First-principles data

formula	system	theory	calculated band gap [eV]
BaCaZn	(100) film, about 14 Å thick (on the ordered crystal's own axes), with Mg for the outermost Ca	HSE06	0.00